Computed values

| Formula | Symmetry | System | Functional | Remark | Result |
|---|---|---|---|---|---|
| the gas-phase reaction PH2(NEt2) → PH2(NHEt) + C2H4 | - | - | PBE0-D3(BJ) | not checked against measurements | enthalpy of activation, ΔH‡, at T = 298 K for one step 277.9 kJ mol⁻¹; molar entropy of activation for one step at 298 K and 1 bar -2 J/(mol K) |
| reaction Mo(Cp)* + O* → Mo(cyclo[CCHCHCHCH])* + OH* on Mo(321) | - | - | harmonic transition-state theory on RPBE//rev-vdW-DF2 | - | log10 of the forward reaction rate per site in s⁻¹ at unit coverages and 200 °C 0.6; log10 of the forward reaction rate per site in s⁻¹ at unit coverages and 300 °C 2.8; log10 of the forward reaction rate per site in s⁻¹ at unit coverages and 400 °C 4.4; log10 kb (s⁻¹ per site, unit coverages) at 300 °C 3.5 |
| ZrN | Fm-3m | random distribution of C on the N sublattice, 12% of N sites, equivalent to 5.8 per 100 total lattice sites, no thermal vibrations, isotropic average | PBEsol + Kubo-Greenwood | not checked against measurements | residual resistivity ρ0 3.3 uOhm cm; ρ_res/c (c = defect concentration) 0.57 μΩ cm per % of sites |
| Hf(OiPr)4 adsorbed on amorphous SiO2 with 2.1 OSiMe3 and 2.1 OH per nm² | - | coverage 0.69 per nm², intact | RPBE-D3//r²SCAN+rVV10 | not checked against measurements; one small patch, and a learned potential made the glass; counts from the monomer, though the vapour can be largely dimers; the surface is metastable, as it has a lower form; at best metastable, as a reacted form is lower in r2SCAN+rVV10 | adsorbate binding energy Eb (more negative = stronger binding) -0.75 eV |